Calculated properties

[r2SCAN] trigonal SrIrIO6 [No. 149]: Ir 5d orbital occupancy per atom = 6.9, centre of gravity of the occupied Ir 5d states with respect to the top of the valence band = -2.54 eV, I 5p orbital occupancy per atom = 1.6, centre of gravity of the occupied I 5p states with respect to the top of the valence band = -7.88 eV, O 2p orbital occupancy per atom = 4.9, centre of gravity of the occupied O 2p states with respect to the top of the valence band = -4.32 eV